Computed values

compound & system & functional & remark & forward activation barrier starting from the adsorbed reactant [eV] & transition-state energy relative to the separated reactants [eV] & reverse activation barrier relative to an intermediate [eV] \\
\hline
amorphous SiO2 with 4.1 OH per nm² & etch step (*O)3Si(OH) + HF(g) → (*O)3SiF + H2O(g) (HF replacing OH, with a neighbouring group of the surface as the proton's relay), at a site where one Si atom starts bonded to O at 1.59, O at 1.61, O at 1.64, O at 1.65 Å, 1.45 nm² cell & ωB97M-V//r2SCAN+rVV10 with a CCSD(T) cluster correction & r2SCAN+rVV10 missed its lab check on barriers; one patch of a glass that a learned potential made; one site of one small amorphous model; the surface is metastable, as it has a lower form & 0.85 & 0.17 & 0.58 \\